Compound, Space group, System, Functional, Remark, Result
H/Ge(111) at a coverage of one H on every top-layer Ge atom, -, "etch step (*Ge)2GeF2 + HF(g) + H2O(g) → (*Ge)GeF3 + *GeH + H2O(g) (HF breaking the Ge-Ge back bond, with H2O as the proton's relay; once the site has reacted with 1 HF), 1.25 nm² cell", r²SCAN+rVV10, this method missed its lab check on barriers; a lower path may exist, energy barrier from the adsorbed reactants to the transition state 1.83 eV; E_TS (relative to separated reactants) 0.83 eV; reverse barrier from the adsorbed products 1.19 eV
baddeleyite-type hafnium dioxide, -, "Lu_Hf-Y_Hf, in its lowest form at each charge", r²SCAN, the pair may not be bound; not checked against measurements, "lowest principal value of the defect elastic dipole, q = -2, Fermi energy at the valence-band maximum (expansion positive) 13.0 eV; intermediate principal value of the elastic dipole tensor (positive = expansive) for charge state -2, Fermi level at the VBM 16.6 eV; elastic dipole tensor, max. principal value (q = -2, E_F at VBM, > 0 for expansion) 23.0 eV"
cubic yttrium(III) oxide, "Ia-3, cubic", "Ge_Y-O_i, charge +2, spin 1/2, on the Y site with 6 O at a mean 2.28 Å, about C1 symmetry, nucleus: Y with 6 O at 2.20 to 2.46 Å, 2.35 Å from the atom with the most spin", PBEsol on HSE06 geometries, the isotropic part lacks core polarization, isotropic hyperfine constant a of yttrium-89 3.89 MHz; ⁸⁹Y uniaxial hyperfine constant (A∥ − a_iso)/2 0.07 MHz
(101) surface of α-cristobalite SiO2 with 4.9 Q³ silanols per nm², -, "reaction O-Si(NMe2)3* + H2O → O-Si(NMe2)2(OH)* + HNMe2 (co-reactant's ligand exchange; following O-H* + Si(NMe2)4 → O-Si(NMe2)3* + HNMe2; the grafted Si is bonded to one O of the surface), 1.63 nm² cell", r²SCAN+rVV10, not checked against measurements, energy of adsorption of the unreacted species (exothermic taken as negative) -0.73 eV; E_rxn (non-interacting reactants to non-interacting products) -0.39 eV; energy of the separated products relative to the separated reactants for the best site identified -0.63 eV; reaction energy from isolated reactants to adsorbed products (before desorption) -0.80 eV; ΔE for desorption of the volatile product 0.41 eV
cyclo[C(CH)CHCHCHCH]_ad + O_ad → cyclo[C(C)CHCHCHCH]_ad + OH_ad on the (100) surface of Rh, -, -, rev-vdW-DF2, -, d(C–H) at the transition state for the bond being cleaved 1.37 Å; length of the forming H-O bond in the transition state 1.24 Å; modulus of the imaginary harmonic frequency of the transition structure on a rigid slab 1439 cm-1; q_Bader(ads) at the TS -0.97 e; ΔE_ZPE‡ for the forward reaction -0.08 eV
clean W(110) + 3.5 O/nm², -, "recoil ejection of WO from the surface, kick along the outward normal to the group WO as a whole with ligands that it shared with its neighbours, which has 10 W-W and 2 O-W bonds to the surface and whose W lies 1.15 Å below the highest atom, 0.85 nm² cell at 0 K, one trajectory after a recoil of 11.77 eV, the departing fragment being the kicked atoms with any ligands that hung on them, less any that have broken away", r²SCAN molecular dynamics, -, "perpendicular kinetic energy of the ejecting fragment, t = 195.16 fs 0.77 eV; perpendicular kinetic energy of the ejecting fragment, t = 267.15 fs 0.46 eV; perpendicular kinetic energy of the ejecting fragment, t = 363.15 fs 0.28 eV"
the transition state of the gas-phase abstraction Mo((CH3)3CN)2(N(CH3)2)2 + H → Mo((CH3)3CN)2(CH3NCH2)(N(CH3)2) + H2, -, doublet path, ωB97X-D3(BJ), -, "length of the C-H bond being cleaved 1.25 Å; Mayer bond order (MBO) of the C–H bond being broken 0.64; interatomic distance of the nascent H-H bond 1.09 Å; Mayer BO (H-H, forming) 0.32"
the reaction Al(CH2CHCH2)Cl* → Al(CH2CHCH2)* + Cl* on Al-terminated NiAl(100), -, -, rev-vdW-DF2, this method puts whole depositions too far uphill, ΔE_r (each adsorbed species calculated separately) -0.22 eV
tetragonal Ta4N3, "I4/mmm, tetragonal", "Re_i defect, vacancy-ordered rock-salt structure", optB86b-vdW on r²SCAN geometries, not checked against measurements, heat of solution of Re from bulk rhenium 7.99 eV
amorphous In-Zn mixed oxide with a molar In-to-Zn ratio of 5:1, -, "O atom (of a hydroxyl; neighbours In at 2.19 Å (which has 5 O), In at 2.22 Å (6 O), In at 2.44 Å (6 O); H at 0.984 Å; 0.98 Å from the defect) at interstitial H (charge -1; as a hydroxyl; nearest metals In at 2.5 Å, In at 2.6 Å, In at 2.6 Å, In at 2.8 Å and In at 2.9 Å)", r²SCAN, "not checked against measurements; a learned potential made the glass; it may ionize in a larger cell; metals trap two of the electrons, and in HSE06 such forms are almost never as stable as charge +1; without the cell's charged background, about 0.2 eV higher per unit of positive charge; with the core hole its sign may differ", initial-state O 1s core-level shift (CLS) from the mean O binding energy in the defect-free film 0.57 eV; initial-state O 1s core-level binding energy shift relative to the same atom in the defect-free structure -0.03 eV
hydroxylated (0001) surface of hexagonal La2O3 with 10.0 OH groups per nm², -, "reaction O-H* + O-Ta(NMe2)4* → (O)2Ta(NMe2)3* + HNMe2 (later ligand exchange; following O-H* + Ta(NMe2)5 → O-Ta(NMe2)4* + HNMe2; the grafted Ta is bonded to one O of the surface), 1.20 nm² cell", transition-state theory on ωB97M-V//r²SCAN+rVV10, r2SCAN+rVV10 missed its lab check on barriers; the products lie above the transition state; this method's largest rise lies between other states, log10(k/s⁻¹) at 100 °C 8.1; log10(k/s⁻¹) at 200 °C 9.0; log10(k/s⁻¹) at 300 °C 9.6; log10(k/s⁻¹) at 400 °C 10.1
Al, Fm-3m, "Co-N pair (Co on Al's site and interstitial N), 108-site supercell, 4.30 Å apart, sharing 1 host neighbour, N beside 4 Al", r²SCAN, not checked against measurements; may not be converged with the k-mesh, pair binding energy (positive when binding is favorable) 0.022 eV
addition reaction WOF4 + HF → W(OH)F5 in the gas phase, -, -, ωB97X-D3(BJ), -, Hirshfeld charge on W in the product 0.96 e
β-Si3N4(10-10) with 13.6 × 10¹⁴ H atoms/cm² adsorbed on the previously clean surface, -, 1.32 nm² cell, r²SCAN+rVV10, "a rebuilt layer, which a real surface needn't reach", "average Bader charge, before surface modification, on surface N atoms that receive 1 added H -2.30 e; Q_Bader (mean, after modification) of surface N bonded to 1 added H -2.01 e; starting mean length of the surviving N–Si back bonds at surface N to which 1 added H will be bonded 1.642 Å; final mean length of surviving N–Si back bonds at surface N coordinated by 1 added H 1.712 Å"
gaseous InMe2(hfac), -, name: (hexafluoroacetylacetonato)dimethylindium, G0W0@ωB97X-D3(BJ)//ωB97X-D3(BJ), not checked against measurements, "binding energy of occupied level 26, counted from the highest, with levels of like energy grouped 24.6 eV; binding energy of occupied level 27, counted from the highest, with levels of like energy grouped 25.0 eV; binding energy of occupied level 28, counted from the highest, with levels of like energy grouped 25.7 eV; binding energy of occupied level 29, counted from the highest, with levels of like energy grouped 32.8 eV; binding energy of occupied level 30, counted from the highest, with levels of like energy grouped 38.3 eV; binding energy of occupied level 31, counted from the highest, with levels of like energy grouped 41.0 eV"
"GaN:Lu (33.3 cat%), layered hexagonal structure with the layers fixed flat", -, "clamped to the wurtzite phase's (0001) plane at +3% biaxial strain, one quasi-random Ga32Lu16N48 cell", HSE06 on r²SCAN+rVV10 geometries, this method missed its lab check, computed VBM–CBM gap (counting any defect levels) 2.38 eV